Calculated properties

aluminum nitride (AlN), Ca_Al–Ca_Al complex, lowest-energy configuration for each charge state
functional: r2SCAN
remark: the spin is unsure; not checked against measurements
donor level (+1/0) above Ev: 0.17 eV
pressure coefficient of ε(+1/0) − EV: -2 meV/GPa
∂(E_CBM − ε(+1/0))/∂P: 44 meV/GPa

TS of the protolysis MoI₄(g) + H₂O₂(g) → Mo(OOH)I₃(g) + HI(g), triplet pathway
functional: ωB97X-D3(BJ)
bond-forming H···I distance: 1.74 Å
Mayer bond order of the forming H-I bond: 0.71

ruthenium oxide (RuO₂) (space group P4₂/mnm), V_O–Cl complex, Cl coordinated by 3 Ru and 5 O
functional: PBEsol on rescaled r2SCAN geometries
remark: not checked against measurements; run without spin, though r2SCAN would give the crystal moments
ZPE-uncorrected E_bind(Cl_i–vacancy) with attraction taken as positive: 6.16 eV
Eb(Cl–vacancy) for interstitial Cl (positive = bound, incl. r²SCAN ZPE): 6.16 eV

clean Ru(101̄0) surface after uptake of 2.2 F atoms/nm², removal of one surface atom as Ru(g), 0.92 nm² surface cell
functional: r2SCAN+rVV10
remark: not checked against measurements; an upper bound; its electronic state is in doubt; not fully relaxed; r2SCAN+rVV10's magnetism here may be an artefact
minimum removal energy over the sites sampled, any ligands coming from the surface: 7.90 eV

H₃O⁺-promoted hydrolysis of the Si–O bond in the Ti silicate model cluster Si(OH)₃-OTi(OH)₃ in water, extra explicit waters: 3, etchant: 1 M, mechanism: associative
functional: B3LYP-D4/C-PCM
remark: this method missed its lab check; the metal has fewer neighbors than in many solids, so may react far more easily than its film; the metal may hold too few waters; forms with a further bridge, which can be much lower, were left out
G(top) − G(bottom) at 25 °C for the two points that set the ωB97M-V barrier: 74.7 kJ/mol

β-Ga₂O₃ (space group C2/m), point defect Nb_Ga, charge state +2, on the octahedral gallium site
functional: HSE06 (partly with r2SCAN force constants) + T-matrix
remark: not checked against measurements; the defect's scattering is probably a little low; a charged defect's resonance can depend on the cell's size
frequency of the lowest phonon-scattering resonance, sharp or broad, determined from scattering phase shifts: 2.7 THz

defective α-AlF₃(011̄2) surface with one AlF₃ added as an ad-unit, reaction Al(CH3CN)* + CH3CN(g) → Al(CH3CN)2* at the added Al atom (originally bonded to 5 F), 1.92 nm² surface cell
functional: ωB97M-V//r2SCAN+rVV10
remark: not checked against measurements; a state may be metastable
reaction energy for uptake of the ligand: -1.64 eV

surface reaction (CH₃)₂NNH₂_ads → CH₃N(CH₂)NH₂_ads + H_ads on Mo(110) with 10.7 × 10¹⁴ cm⁻² of preadsorbed F, surface cell area 1.12 nm²
functional: r2SCAN+rVV10//rev-vdW-DF2
remark: the same calculation in rev-vdW-DF2 missed its lab check on clean surfaces' barriers; the layer has a lower arrangement that the search missed; the barrier may be too high, as the path starts above the reactants' lowest state; the layer rearranges into a higher form than its reference, and a lower one may exist
transition-state energy relative to that on the clean surface, both referenced to the gas phase: 0.11 eV

(100) surface of rutile (P42/mnm) GeO2, bare, energetically preferred termination from the search
functional: r2SCAN+rVV10
remark: not checked against measurements
surface energy γ: 1.48 J m⁻²

monoclinic ZrO₂, point defect Ru_Zr, charge +1, spin 3/2, about C1 symmetry, nucleus: O with 1 Ru at 2.04 Å and 3 Zr at 2.21 to 2.51 Å, 2.04 Å from the atom with the most spin
functional: HSE06
¹⁷O isotropic hyperfine coupling constant: -3.70 MHz
uniaxial hyperfine constant b of the oxygen-17 nucleus (A∥ = a + 2b): 3.44 MHz
¹⁷O quadrupole coupling constant: -3.79 MHz
EFG asymmetry (Vxx − Vyy)/Vzz: 0.31
local spin population from Voronoi analysis: 0.102 electrons
s-orbital spin population in the atom's PAW sphere: 0.002 electrons

amorphous mixed oxide of indium, gallium and zinc in the atomic proportions 1:2:1, O vacancy (charge +2)
functional: r2SCAN
remark: not checked against measurements; a learned potential made the glass; with the core hole its sign may differ; some sites aren't minima in HSE06; some sites include a lasting rearrangement of the glass
1σ spread of the initial-state O 1s core-level shift over 34 defect sites, each averaged over all O within 4 Å of the defect, referenced to the same atoms without the defect: 0.12 eV

the reaction HCOOH* + F* → HCOO* + HF* on Ir(100)
functional: harmonic transition-state theory on rev-vdW-DF2
remark: this method missed its lab check on barriers
log10 of the backward rate constant in site⁻¹ s⁻¹ at 300 °C and unit coverages: 7.6

ordered Hf₀.₅Zr₀.₅O₂ (space group P1̄), point defect Li_Hf, ordered alloy
functional: r2SCAN
remark: this charge state isn't settled
Bader charge on Li for defect charge state q = +1: 0.90 e
Bader charge on Li for defect charge state q = -1: 0.91 e
Bader charge on Li for defect charge state q = -3: 0.92 e

BN (space group F4̄3m), Mg_B–Be_B complex, charge -1, spin 1/2, about Cs symmetry, nucleus: B with 4 N at 1.53 to 1.57 Å, 2.75 Å from the atom with the most spin, mean of 2 alike
functional: r2SCAN on HSE06 geometries
¹¹B quadrupolar coupling constant CQ: -0.40 MHz
local spin population from Voronoi analysis: -0.005 electrons

a free-standing (101) film of 8 cation layers cut from polar orthorhombic (Pca21) HfO2, polar axis c, at +3% biaxial strain, with 1 × (OH⁻ added on the positive face and H⁺ added on the negative face) per 39 Å² cell
functional: LDA on r2SCAN+rVV10 geometries
remark: not checked against measurements; the bare film is only metastable
reaction energy ΔE per +/− charge pair deposited on the surfaces of the adsorbate-free slab, with H₂O as reactant (negative if downhill): -2.700 eV

amorphous mixed oxide of indium, gallium and zinc in the atomic proportions 1:1:2, Zn atom (bonded to 4 O; 2.56 Å from the defect) at interstitial H (charge -1; as a hydroxyl; nearest metals Zn at 2.5 Å, Zn at 2.6 Å, Zn at 2.6 Å, Zn at 2.6 Å and In at 2.7 Å)
functional: HSE06 on r2SCAN geometries
remark: such values missed their lab check; a learned potential made the glass; it may ionize in a larger cell; metals trap two of the electrons, and in HSE06 such forms are almost never as stable as charge +1; includes a lasting rearrangement of the glass
⁶⁷Zn quadrupole coupling constant (C_Q): 27.2 MHz

an O vacancy near the interface of amorphous La2O3 on amorphous SiO2, 5.9 Å into the amorphous SiO2 from interface 1, total charge +1, reaction: Si-H-Si → Si-Si + H on a nearby anion
functional: r2SCAN + harmonic transition-state theory
remark: one path at one site in one model; only H's modes are counted; no tunnelling; not checked against measurements
forward H/D kinetic isotope effect at 125 °C: 1.8
forward H/D kinetic isotope effect at 400 °C: 1.5

Ru(0001)–amorphous SiO₂–Ru(0001) junction with O added at an areal density of 1.1 nm⁻², O atom (bonded to 1 Si at 1.62 Å and 1 Ru at 1.98 Å with an angle of 117°; 3.2 Å from the defect's centre; 1.9 Å into the amorphous SiO2 from the electrode's outer plane) at Si on Ru's site (in the electrode's outer plane) in a stack
functional: LAK ΔSCF on r2SCAN geometries
remark: atoms' shifts narrowly missed their lab check; one small model of the interface
O 1s chemical shift relative to the same atom in the absence of the defect: -0.95 eV

Ag (space group Fm-3m), free-standing 0.71 nm thick (111) film, 3 atomic layers, with 6.9 O atoms/nm² adsorbed in an ordered layer on the top face
functional: r2SCAN
remark: magnetic here, unlike the bulk, perhaps spuriously
N(EF) per atom of the conductor: 0.415 states/(eV atom)

tantalum boride (Ta₃B₄) (space group Immm)
functional: PBEsol + Boltzmann transport
remark: the same calculation in r2SCAN missed its lab check
electron-phonon resistivity at 673 K along [100]: 20.2 uOhm cm
electron-phonon resistivity at 673 K along [010]: 26.0 uOhm cm
phonon-limited electrical resistivity along c at 673 K: 29.0 uOhm cm
direction-averaged phonon-limited resistivity at 673 K: 24.5 uOhm cm

c-Ge (Fd-3m) at a substitutional Mg doping level of 6.8×10²⁰ cm⁻³ (atomic fraction 1.56%), periodic charge-neutral doping, pristine r2SCAN lattice constants, SOC not included, using the L-valley conduction band edge
functional: HSE06 on r2SCAN geometries
remark: this method missed its lab check; the band is ill-defined at some k-points; the mass is rough, as the band is strongly mixed
optical effective mass of holes m*_opt: 0.353 m₀
plasma energy Ep without background dielectric screening: 2.31 eV

amorphous In-Ga-Zn oxide (In:Ga:Zn = 2:3:1), In atom (bonded to 6 O; 3.31 Å from the defect) at interstitial H (charge -1; as H on metal; nearest metals In at 2.0 Å, In at 2.0 Å, Ga at 2.6 Å, Zn at 3.2 Å and In at 3.3 Å)
functional: r2SCAN
remark: not checked against measurements; a learned potential made the glass; usually not the lowest form at this charge; without the cell's charged background, about 0.2 eV higher per unit of positive charge; with the core hole its sign may differ
In 1s binding energy shift without final-state effects, relative to the In average in the defect-free film: -0.24 eV
initial-state ΔBE(In 1s) vs. the same atom without the defect: -0.07 eV

one O atom on free-standing graphene with a Stone-Wales defect
functional: transition-state theory on RPBE-D3(0) on r2SCAN+rVV10 geometries
remark: not checked against measurements; bonds of the sheet break open; only between two bound sites, not for getting free; rough, by a factor of ten or more; no tunnelling
log_10[k(25 °C)/s⁻¹] for crossing the sheet-penetration barrier from the site where it lands: -28.9
log_10[k(400 °C)/s⁻¹] for crossing the sheet-penetration barrier from the site where it lands: -5.5

pristine Cu(110) after an uptake of 16.7 Cl atoms nm⁻², recoil ejection of Cl from the surface, Cl atom 2.61 Å below the topmost atom, with 2 Cl-Cu bonds to the surface, 5.866 eV recoil along the outward surface normal, 0.72 nm² cell, 0 K, single trajectory
functional: r2SCAN molecular dynamics
force pulling the Cl atom back toward the surface at 77.76 fs: 0.94 eV/Å
force pulling the Cl atom back toward the surface at 91.66 fs: 0.69 eV/Å
force pulling the Cl atom back toward the surface at 110.13 fs: 0.45 eV/Å
force pulling the Cl atom back toward the surface at 130.1 fs: 0.31 eV/Å
force pulling the Cl atom back toward the surface at 147.74 fs: 0.20 eV/Å

single Pb adatom on clean NiSi(010) (Pnma setting with b as the shortest axis)
functional: RPBE
remark: the same calculation in r2SCAN+rVV10 missed its lab check on barriers; the thin slab distorts; the surface is metastable, as it has a lower form
minimum activation energy for surface diffusion by hopping: 0.444 eV

gaseous RuO3F2, name: difluorotrioxoruthenium
functional: binary-encounter-Bethe (BEB) theory on G0W0 levels//ωB97X-D3(BJ)
remark: not checked against measurements; spin-contaminated
total ionization cross section at an incident electron energy of 200 eV: 9.81 Å²
total ionization cross section at an incident electron energy of 500 eV: 6.42 Å²
total ionization cross section at an incident electron energy of 1000 eV: 4.07 Å²

amorphous SiOCN with 11 at.% H (Si₄₀O₄₀N₁₈C₁₀H₁₄ model), reaction Si-N + CH3OH → Si-OCH3 + H-N of one molecule with one Si-N bond, for one 1.75 Å bond chosen to give a low-energy product, with 2 O plus 2 N around the Si under attack and 3 Si around the leaving N, at 125° and 126° to the bond
functional: transition-state theory on r2SCAN+rVV10
remark: not checked against measurements; the glass is a bond-switching model; may be several orders of magnitude too high; no tunnelling or back reaction
log10(k/s⁻¹) at 25 °C, with the molecule already next to the bond: -13.5
decadic logarithm of the rate in s⁻¹, normalised per bond, with the dissolved molecules in equilibrium with 1 bar of gas at 25 °C: -13.5

ordered Mg₀.₂₅Zn₀.₇₅Se (space group P4̄3m), point defect Ge_Zn, ordered alloy
functional: G0W0 from r2SCAN + r2SCAN relaxation energies
remark: the host's gap may be too narrow; not converged with the cell's size; not checked against measurements
double donor level (+2/+1) above Ev: 1.41 eV
donor level (+1/0) above Ev: 1.57 eV

3C-SiC(001)-2×1 with H on all other surface sites, reaction NH3(g) → NH2* + H* (dissociative adsorption) at the two atoms of one dimer (bare Si and bare Si), 1.52 nm² surface cell
functional: HSE06-D3(BJ)//r2SCAN+rVV10
remark: r2SCAN+rVV10 missed its lab check on barriers
energy barrier measured from the adsorbed state: 0.87 eV
relative energy of the transition state (zero = separated reactants): -1.01 eV
Ea,rev: 2.55 eV

2H-MoS2 (space group P63/mmc), Nb on Mo's site next to O on S's site, 2H polytype, at the measured lattice, charge -1, Cs symmetry
functional: RPBE
mean O–Mo distance (defect O to 2 Mo neighbours): 2.079 Å

amorphous indium gallium oxide with an atomic In:Ga ratio of 1:5, Ga atom (bonded to 5 O at 1.90 to 2.06 Å), quenched sample no. 7, free of defects
functional: r2SCAN with semicore states
remark: such values missed their lab check; a learned potential made the glass
⁷¹Ga quadrupole coupling constant (C_Q): 13.9 MHz

gas-phase dissociative ionization e⁻ + RhCp(vtms)(CO) → Rh(vtms)(CO) + Cp⁺ + 2 e⁻, vtms: vinyltrimethylsilane
functional: r2SCAN-D4//ωB97X-D3(BJ)
remark: not checked against measurements
thermodynamic threshold energy at 0 K: 11.67 eV